DFT results

We ran RPBE on diffusion of the pair of substitutional S and a vacancy on Al sites along the Σ3 (111)[1-10] symmetric tilt grain boundary in CsCl-type NiAl (remark: not checked against measurements; the defect's lowest form includes an antisite, and might come apart) and found that its defect segregation energy, E_seg, from the NiAl bulk to the boundary (negative for attraction) is -0.49 eV.